1. wurtzite AlN, S–Li complex (S_N–Li_Al), charge +2, spin 3/2, about C3v symmetry, nucleus: Al with 4 N at 1.87 to 1.89 Å, 1.89 Å from the atom with the most spin, mean of 6 alike: HSE06 (remark: the ground state is unsure; the sign means little, as η is near 1) quadrupole coupling eQVzz/h of ²⁷Al -3.60 MHz, field-gradient asymmetry η 0.96
2. alpha-Al2O3 (R-3c, No. 167), Zn–Cl complex (Zn_Al–Cl_O), charge +1, spin 1/2, about C1 symmetry, nucleus: Al with 5 O at 1.78 to 2.03 Å and 1 Cl at 2.25 Å, 2.03 Å from the atom with the most spin: r²SCAN on HSE06 geometries (remark: the sign means little, as η is near 1) quadrupole coupling eQVzz/h of ²⁷Al 4.77 MHz